DFT results

O vacancy with added SH near the a-SiO$_2$/a-InGaZnO$_4$ interface, 0.8 angstroms inside the InGaZnO$_4$ (amorphous) from interface 1 by HSE06 (remark: one site in one model; the passivant doesn't stay bonded at the defect; this method missed its lab check) -> A$_{iso}$(33S) of the atom with the highest spin population, q = +2 1.7 MHz